According to rev-vdW-DF2//r2SCAN+rVV10, the reaction N-H* + Ru(tmm)(CO)3 → N-Ru(CO)3(tmm·H)* (Ru(tmm)(CO)3 = tricarbonyl(trimethylenemethane)ruthenium) at a full inhibitor layer of benzoic acid (bound by PhCOOH + NH2* → C7H5O2* + NH3; 4.3 per nm²), less one molecule per cell, on amorphous Si3N4 with 4.3 NH2 and 4.3 NH per nm² (1.16 nm² cell) (remark: not checked against measurements; from a constrained structure, not a true saddle; its edge-sharing tetrahedra may be unusually reactive; one patch of a glass that a learned potential made; the slab has a lower form; the true top may be higher) has a transition-state energy (relative to the separated reactants) of 2.44 eV, an activation barrier (from the adsorbed state) of 2.92 eV and a shift of the transition-state energy by the inhibitor (inhibited less uninhibited surface, each at its best site) of 2.05 eV.